DFT results

zirconium germanate (space group P4/nbm) by DFT (r2SCAN) (remark: doubtful: the cell and its end members may not have kept one structure) -> excess enthalpy over a mechanical mixture of Pbcn GeO2 and Pbcn ZrO2 -15.34 meV/atom